Compound & Symmetry & Theory & Spectral extent of optical hyperbolicity [eV] & Average interband contribution to Im(ε) in the 800–2500 nm range \\
\hline
Ga2MnSc & Cmcm, #63 & r²SCAN & 0.00 & 26 \\
C3OSc8Se4 & R-3m, #166 & r²SCAN & 0.25 & 1.1 \\
BaCa2LaPd & P4/mmm & r²SCAN & 0.00 & 28 \\
BGeNi5 & P4/mmm, #123 & r²SCAN & 0.00 & 45 \\
CoCu3Ga6 & P3m1, #156 & r²SCAN & 0.00 & 34 \\
Au2La8Si & C2/m, #12 & r²SCAN & 0.00 & 51 \\
Fe6Ga & R-3m, #166 & r²SCAN & 0.00 & 33 \\
BaCuNiSi & P-3m1, #164 & r²SCAN & 0.04 & 18 \\
CaIn4Ni2Y & Amm2, #38 & r²SCAN & 0.00 & 29 \\
CaGa2Mg5 & Immm, #71 & r²SCAN & 0.00 & 28 \\
LaP4Pd6 & P-6m2, #187 & r²SCAN & 0.00 & 39 \\
Cu2YZn3 & P6/mmm, #191 & r²SCAN & 0.00 & 36 \\
AgF6Ra & R-3m, #166 & r²SCAN & 0.13 & 0.00 \\
Sr3Ni2 & Cmmm & r²SCAN & 0.00 & 25 \\
Cu3Ir2 & R-3m, #166 & r²SCAN & 0.00 & 62 \\
GaIr2Y2 & Immm, #71 & r²SCAN & 0.00 & 32 \\
C2OSc6 & C2/m, #12 & r²SCAN & 0.00 & 18 \\
RhSnSr & P4/nmm, #129 & r²SCAN+rVV10 & 0.00 & 18 \\
C14 Laves phase BaMg2 & - & r²SCAN & 0.00 & 44 \\
CMnSr & P4/nmm, #129 & r²SCAN+rVV10 & 0.00 & 23 \\
AuBPd3 & C2/m, #12 & r²SCAN & 0.00 & 31 \\
MgGaSn2 & P4/mmm & r²SCAN & 0.00 & 70 \\
Al2Pd2Pt & Cmc21, #36 & r²SCAN & 0.00 & 36 \\
AlAuC2Ta4 & P-6m2, #187 & r²SCAN & 0.00 & 37 \\
Ni12Si6Sr & R-3m, #166 & r²SCAN & 0.00 & 36 \\
ScZn6Zr & Amm2, #38 & r²SCAN & 0.00 & 50 \\
In2NiSr2 & C2/m, #12 & r²SCAN & 0.00 & 30 \\
AlNb3V8 & P3m1, #156 & r²SCAN & 0.00 & 60 \\
Ca2Ga6Zn & C2/m, #12 & r²SCAN & 0.00 & 52 \\
Pd2PtSb4 & C2/m, #12 & r²SCAN & 0.00 & 47 \\
Fe5Zr & P6/mmm, #191 & r²SCAN & 0.00 & 38 \\
Ag2GaMg7 & P3m1, #156 & r²SCAN & 0.00 & 36 \\